Calculated properties

a-SiO2 with an OH site density of 4.1 sites/nm², Mo(C6H6)2 adsorbed on a full inhibitor layer of acetic acid (bound by AcOH + OH* → C2H3O2* + H2O; 3.4 per nm²), 1.45 nm² cell by r²SCAN+rVV10 (remark: not checked against measurements; a structure isn't fully relaxed; one patch of a glass that a learned potential made; the slab has a lower form) → molecular adsorption energy (negative if bound) -0.70 eV
clean molybdenum (110) surface, bis(tert-butylimido)bis(dimethylamido)molybdenum adsorbed on a full inhibitor layer of pyridine (bound by pyridine → C5H4N* + ½ H2; 4.6 per nm²), less one molecule per cell,, 1.54 nm² cell by optB88-vdW//r²SCAN+rVV10 (remark: not checked against measurements; its electronic state is in doubt) → molecular adsorption energy (negative if bound) -1.15 eV
clean ruthenium (0001) surface, HfCl4 adsorbed on a full inhibitor layer of trimethoxy(propyl)silane (bound by Si(nPr)(OMe)3 → SiC6H15O3* + ½ H2; 1.9 per nm²), less one molecule per cell,, 1.57 nm² cell by rev-vdW-DF2//r²SCAN+rVV10 (remark: not checked against measurements) → molecular adsorption energy (negative if bound) -2.76 eV
clean cobalt (0001) surface, MoO2Br2 adsorbed, 0.84 nm² cell by r²SCAN+rVV10 (remark: the adsorbed molecule has a nearly broken bond) → molecular adsorption energy (negative if bound) -3.11 eV